Simulation summary

compound	space group	system	theory	remark	surface energy [J/m^2]
LiTl5O8(110) slab	F-43m	-	DFT (r2SCAN)	-	0.67
Ti2WB2	P4/mbm	(301) surface	DFT (r2SCAN)	-	3.28
Sc6Co5(011) slab	Immm	-	DFT (r2SCAN)	-	1.55
Ba2YGaTe5	Cmc21	(113) surface	r2SCAN+rVV10	-	0.52
WMo3(331) slab	Fm-3m	-	DFT (r2SCAN)	-	3.35
TlIn2GaSe4(001) slab	I222	-	r2SCAN+rVV10	-	0.32
Hf3ZrN(100) slab	Pm	-	DFT (r2SCAN)	-	1.94
Ge3Te2Se(10-11) slab	P-3m1	-	r2SCAN+rVV10	perhaps lowered by a distortion	0.37
Y5HgTe4	I4/m	(310) surface	r2SCAN+rVV10	-	0.71
Nb3Si(130) slab	I-4	-	DFT (r2SCAN)	-	2.49
HfZrC2	P4/mmm	(110) surface	DFT (r2SCAN)	-	1.78
Er2Ir3Sn5	Cmc21	(100) surface	DFT (r2SCAN)	-	1.28